Simulation summary

DD-PBE0 on HSE06 geometries gives a Hf–B defect pair (Hf(Si)–B(Si)) in α-quartz SiO2 (space group P3221) (charge 0, spin 1/2, about C1 symmetry, nucleus: Si with 4 O at 1.61 to 1.63 Å, 3.89 Å from the atom with the most spin) (remark: the isotropic part lacks core polarization) a ²⁹Si Fermi contact term of 1.50 MHz and an A_dip(²⁹Si) (A∥ = A_iso + 2A_dip) of -0.15 MHz. r2SCAN ΔSCF on r2SCAN+rVV10 geometries gives a surface Hf atom (bonded to 6 O, and to O of the adsorbate; 1.1 Å below the adsorbate-free surface's top heavy atom) beside intact adsorbed acetylacetone (enol) on hydroxylated monoclinic HfO2(001), with 7.6 bridging OH per nm² (coverage 0.95 per nm²) (remark: its lab check passed, but had no case like this; its calibration, in a metal, may not carry over; at best metastable, as a reacted form is lower; less sure for a transition metal in a compound) a Hf 4f7/2 BE (vs. E_vac of the adsorbate-free surface, one-point calibration to experiment) of 21.41 eV. LDA gives ZnO (wurtzite), Cd content 8.33% of cation sites ((0001) film, 0% biaxial strain, one Zn44Cd4O48 SQS, single-domain) (remark: the same calculation in r2SCAN+rVV10 missed its lab check) a piezoelectric modulus d33,f of a laterally clamped film along the surface normal of 6.02 pm/V. r2SCAN+rVV10 gives H-passivated Si(110) (one H per top Si atom) in which 7.2 H/nm² have been swapped for I (in-plane supercell area: 1.25 nm2) (remark: a rebuilt layer, which a real surface needn't reach; this method missed its lab check on level shifts) an E_HOMO of the slab's top half (vs. vacuum level) of -5.07 eV and a conduction band minimum of the slab's upper half relative to vacuum of -4.27 eV. transition-state theory on r2SCAN+rVV10 with PBEsol's prefactor predicts that a P adatom on Pd(111) (remark: this method missed its lab check on barriers; the slab's magnetism may be an artefact) has a Γ_hop per path in the easiest direction at 25 °C of 7.7e+07 s⁻¹, a Γ_hop per path in the easiest direction at 100 °C of 7.4e+08 s⁻¹, a Γ_hop per path in the easiest direction at 250 °C of 9.9e+09 s⁻¹ and a Γ_hop per path in the easiest direction at 400 °C of 4.1e+10 s⁻¹. RPBE//rev-vdW-DF2 predicts that the reaction Mo((CH3)3CN)2(N(CH3)2)2* → Mo((CH3)3CN)(N(CH3)2)2* + (CH3)3CN* on Mo(110) precovered with 14.3 Zn per nm² (periodic surface cell of 1.75 square nanometres) (remark: the reactant is unbound in this method, so this means little) has a transition-state energy relative to the adsorbed reactant of 2.60 eV. transition-state theory on RPBE//r2SCAN+rVV10 predicts that the etch step CH3F(g) → CH3 (on 1 O) + F (on 2 Zr) (CH3F breaking its C-F bond) on monoclinic ZrO2 (001) surface without adsorbates (lateral cell size: 1.07 nm²) (remark: not checked against measurements; the surface is metastable, as it has a lower form) has a base-10 logarithm of the reaction rate in s⁻¹ per unoccupied site, starting from the gaseous reactant at 1 Torr and 250 °C of -10.6 and a base-10 logarithm of the reaction rate in s⁻¹ per unoccupied site, starting from the gaseous reactant at 1 Torr and 600 °C of -5.3. r2SCAN molecular dynamics gives the recoil ejection of Si from the surface of bare NiSi(010), in the setting Pnma, whose b is the shortest axis (kick along the outward normal to the Si atom, which has 4 Si-Ni and 1 Si-Si bonds to the surface and lies 0.01 Å below the highest atom, 1.13 nm² cell at 0 K, one trajectory after a recoil of 7.208 eV) a PE gain (t = 7.75 fs) of 0.49 eV, a PE gain (t = 15.96 fs) of 1.50 eV, a PE gain (t = 23.47 fs) of 2.52 eV, a PE gain (t = 33.77 fs) of 3.68 eV, a PE gain (t = 45.98 fs) of 4.55 eV and a PE gain (t = 60.39 fs) of 5.12 eV. HSE06 on r2SCAN geometries predicts that a Zn atom (neighbours O at 1.92, 1.95 and 2.04 Å; nearest metal Zn at 2.66 Å; 1.81 Å from the defect) with the most spin in its sphere at an O vacancy holding one H (charge 0; as H on metal; the missing O was bonded to 4 Zn; nearest metals Zn at 1.5 Å, Zn at 1.6 Å, Zn at 1.8 Å, Zn at 2.4 Å and Zn at 3.5 Å) in amorphous ternary oxide containing gallium and zinc in a mole ratio of 1 to 2 (remark: a learned potential made the glass; this form is never the stable one in HSE06) has an atomic s spin population ρ_s in the PAW sphere of 0.086 electrons, a p-orbital spin population in the atom's PAW sphere of 0.074 electrons and a d-orbital spin population in the atom's PAW sphere of 0.001 electrons. RPBE//rev-vdW-DF2 gives the reaction AlCl3* + NiCl2* → AlCl4* + NiCl* on Al-terminated Ni2Al3(10-11) a reaction barrier referenced to the separately adsorbed reactants of 1.33 eV. r2SCAN predicts that Ga on Si's site next to P on C's site in 4H-SiC (space group P63mc) (4H polytype, charge 0, on the C site with 4 Si at 1.89 Å and the Si site with 4 C at 1.89 to 1.90 Å, atom: P with 3 Si at 2.12 to 2.13 Å and 1 Ga at 2.20 Å, part of the defect) has a ground-state Bader charge of P of -1.85 e. PBEsol on HSE06 geometries gives a vacancy–Si defect pair (V(In)–Si(In)) in InP (charge -1, spin 1/2, about C1 symmetry, nucleus: P with 3 In at 2.55 to 2.56 Å, with the most spin) (remark: the isotropic part lacks core polarization; in a test radical the isotropic part was over 25% off the all-electron value) an isotropic ³¹P hyperfine coupling constant of 259 MHz and a b(³¹P) (A∥ = a + 2b) of 179 MHz.